formula, symmetry, system, method, remark, result
A15 Nb3Si, Pm-3n, interstitial Se, r2SCAN, -, relaxation volume of one Se interstitial 24.3 Å3; net cell magnetic moment change ΔM for one added Se atom 0.00 Bohr magnetons
orthorhombic Zr2MgN3, Pnma, Se interstitial (Se_{i}), r2SCAN, with one N atom pushed out of its site, relaxation volume of one Se interstitial 24.5 Å3
hexagonal AlTi4C3, P63/mmc, Se interstitial (Se_{i}), r2SCAN, -, relaxation volume of one Se interstitial 8.4 Å3; net cell magnetic moment change ΔM for one added Se atom 0.00 Bohr magnetons
tetragonal Nb4TaC4, I4/m, Se interstitial (Se_{i}), r2SCAN, with one C atom pushed out of its site, relaxation volume of one Se interstitial 18.5 Å3
cubic SnGaCo, F-43m, Se interstitial (Se_{i}), r2SCAN, with one Ga atom pushed out of its site, relaxation volume of one Se interstitial 23.3 Å3
rock-salt InAs, Fm-3m, Se interstitial (Se_{i}), r2SCAN, with one As atom pushed out of its site, relaxation volume of one Se interstitial 41.8 Å3
pyrite-type NiP2, -, Se interstitial (Se_{i}), r2SCAN, -, relaxation volume of one Se interstitial 28.5 Å3; net cell magnetic moment change ΔM for one added Se atom 0.00 Bohr magnetons
HfZrN2, R-3m, interstitial Se, r2SCAN, with one N atom pushed out of its site, relaxation volume of one Se interstitial 28.4 Å3